Calculated properties

* HfTaN2 (P-6m2), (11-20) surface, 6.0 Å film: r²SCAN surface energy 2.5 J/m²
* LiAg(10-10) surface (P63/mmc), slab thickness = 5.1 Å: PW91 surface energy 0.8 J/m²
* Al2CTe(11-20) surface (R3m), slab thickness = 7.2 Å: SevenNet-l3i5 (machine-learned potential) surface energy 0.6 J/m²
* BaCa2F6(010) surface (Immm), slab thickness = 8.7 Å: GGA-PBE surface energy 0.8 J/m²